Simulation summary

H-covered Si(111), reaction AsH3(g) + H* → AsH2* + H2(g) (exchange with a surface group; the two bonds swap partners) at a surface Si atom, 1.15 nm² cell by r2SCAN+rVV10 (remark: its k-points omit Γ, so the gap may be too wide) → E_LUMO of the reacted slab vs. vacuum (any gas-phase product removed) -3.75 eV